DFT results

We ran PET-MAD-S 1.6+D3(BJ) (machine-learned potential) on orthorhombic SrYAgSSe<sub>2</sub> (space group Cmcm) and found that its polycrystalline shear modulus in the Voigt-Reuss-Hill approximation is 29.51 GPa, its VRH-averaged elastic modulus E is 74.88 GPa, its Hill-averaged Poisson ratio is 0.269, its longitudinal sound velocity v<sub>l</sub> (polycrystalline) is 4.143 km/s, its transverse sound velocity v<sub>t</sub> of the polycrystalline aggregate is 2.329 km/s and its θ<sub>D</sub>^el is 267.0 K.
When WTiNb2C4 (space group Pmm2) is calculated with SevenNet-0 (machine-learned potential), the polycrystalline shear modulus in the Voigt-Reuss-Hill approximation is 125.2 GPa, the VRH-averaged elastic modulus E is 328.4 GPa, the Hill-averaged Poisson ratio is 0.311, the longitudinal sound velocity v<sub>l</sub> (polycrystalline) is 7.260 km/s, the transverse sound velocity v<sub>t</sub> of the polycrystalline aggregate is 3.801 km/s and the θ<sub>D</sub>^el is 566.7 K.
When orthorhombic Ti<sub>4</sub>Si<sub>3</sub>Ge (space group Cmmm) is calculated with PET-MAD-S 1.6 (machine-learned potential), the polycrystalline shear modulus in the Voigt-Reuss-Hill approximation is 44.88 GPa, the VRH-averaged elastic modulus E is 120.7 GPa, the Hill-averaged Poisson ratio is 0.345, the longitudinal sound velocity v<sub>l</sub> (polycrystalline) is 6.242 km/s, the transverse sound velocity v<sub>t</sub> of the polycrystalline aggregate is 3.036 km/s and the θ<sub>D</sub>^el is 413.2 K.
We ran r2SCAN meta-GGA on rhombohedral YGa<sub>3</sub>O<sub>6</sub> (space group R3) and found that its polycrystalline shear modulus in the Voigt-Reuss-Hill approximation is 77.57 GPa, its VRH-averaged elastic modulus E is 204.9 GPa, its frequency of the highest optical mode at Γ in the computed cell is 685.9 cm⁻¹, its energy of mixing ΔE<sub>mix</sub> (reference states: Ga<sub>2</sub>O<sub>3</sub> and Y<sub>2</sub>O<sub>3</sub>, both in space group R-3c) is 47.23 meV atom⁻¹, its Hill-averaged Poisson ratio is 0.321 and its longitudinal sound velocity v<sub>l</sub> (polycrystalline) is 6.931 km/s.
When monoclinic PbSiGe<sub>4</sub> (space group Cc) is calculated with PET-OMat-S (machine-learned potential), the polycrystalline shear modulus in the Voigt-Reuss-Hill approximation is 33.48 GPa, the VRH-averaged elastic modulus E is 82.58 GPa, the frequency of the highest optical mode at Γ in the computed cell is 354.7 cm⁻¹, the energy of mixing ΔE<sub>mix</sub> (reference states: PbGe<sub>2</sub> and SiGe<sub>2</sub>, both in space group Imm2) is 20.22 meV atom⁻¹, the Hill-averaged Poisson ratio is 0.233 and the longitudinal sound velocity v<sub>l</sub> (polycrystalline) is 4.138 km/s.
When rhombohedral KGaC<sub>2</sub>O<sub>6</sub> (space group R-3) is calculated with SevenNet-0 (machine-learned potential), the polycrystalline shear modulus in the Voigt-Reuss-Hill approximation is 26.57 GPa, the VRH-averaged elastic modulus E is 67.71 GPa, the single-crystal elastic constant C11 is 139.1 GPa, the single-crystal elastic constant C12 is 36.65 GPa, the single-crystal elastic constant C13 is 29.18 GPa and the single-crystal elastic constant C33 is 46.77 GPa.
We ran MACE-MPA-0 (machine-learned potential) on tetragonal Hf<sub>4</sub>PbGe (space group I422) and found that its polycrystalline shear modulus in the Voigt-Reuss-Hill approximation is 57.65 GPa, its VRH-averaged elastic modulus E is 148.9 GPa, its single-crystal elastic constant C11 is 189.5 GPa, its single-crystal elastic constant C12 is 101.6 GPa, its single-crystal elastic constant C13 is 73.67 GPa and its single-crystal elastic constant C33 is 196.3 GPa.
When triclinic C<sub>2</sub>BrNO (space group P-1) is calculated with DFT-LDA, the polycrystalline shear modulus in the Voigt-Reuss-Hill approximation is 4.45 GPa, the VRH-averaged elastic modulus E is 11.69 GPa and the Hill-averaged Poisson ratio is 0.314.